First-principles data

1. V, (111) film, about 8 Å thick: HISS work function 4.13 eV
2. (110)-oriented Ca2LaY surface (space group P4mm), 7.9 Å film: vdW-DF-cx work function 1.75 eV
3. (110)-oriented PtPd5Ag4 surface (space group P4/mmm), 7.9 Å film: PBEsol work function 4.99 eV
4. NbO2 (niobium dioxide) (space group P-1), (100) surface, 8.3 Å film: optB88-vdW work function 4.33 eV
5. (11-20)-oriented InVSe2 surface (space group P-6m2), 8.2 Å film: LDA work function 4.79 eV
6. PdGa (space group P213), (001) surface, 14.6 Å film: r2SCAN+D3(BJ)-ATM work function 4.45 eV
7. (110)-oriented La5CS4 surface (space group I4/m), 19.3 Å film: HSE06 work function 2.24 eV
8. (100)-oriented HfCoSi surface (space group I4/mmm), 5.5 Å film: r²SCAN work function 4.14 eV
9. MgZrZn2, (110)-oriented slab, about 12 Å thick: PBEsol work function 4.36 eV
10. Nb4W3Mo4, (110) film, about 9 Å thick (on the ordered crystal's own axes), with Co for the outermost W: HSE06 (remark: doubtful) work function 4.03 eV
11. (11-20)-oriented Cr2HfVN4 surface (space group R3m), 4.5 Å film: PBEsol work function 3.98 eV
12. RuSn4 (space group Ccce), (010) surface, 11.8 Å film: PBEsol work function 4.05 eV
13. TaCrAlC, (10-10)-oriented slab, about 8 Å thick (on the ordered crystal's own axes), with Ti for the outermost Al: PBEsol (remark: doubtful) work function 4.08 eV
14. BaSn2Ge2 (space group I4/mmm), (100) surface, 4.9 Å film: mBEEF work function 3.69 eV
15. PdF4 (palladium tetrafluoride) (space group Cmce), ultrathin sheet, 2 layers: rev-vdW-DF2 work function 9.27 eV
16. (10-10)-oriented Hf6GaSb2 surface (space group P-62m), 13.0 Å film: r²SCAN work function 3.85 eV